Calculations on the (101) surface of monoclinic Ba3In2As4 [C2/c, #15] with the study of adsorption in HSE06 (starting from r²SCAN+rVV10's structures) yield an adsorption energy E_ads of S at the HSE06 level of -0.65 eV.

With the study of adsorption in HSE06 (starting from r²SCAN+rVV10's structures), we obtain for the (100) surface of orthorhombic zinc antimony nitride [Imm2, #44] an adsorption energy E_ads of S at the HSE06 level of 0.30 eV.

Calculations on the (10-10) surface of trigonal TlIn7P8 [P3m1, #156] with the study of adsorption in HSE06 (starting from r²SCAN+rVV10's structures) (remark: on one of two sides that nearly tie) yield an adsorption energy E_ads of S at the HSE06 level of 0.20 eV and a HSE06 adsorption energy of O relative to that of S of 0.83 eV.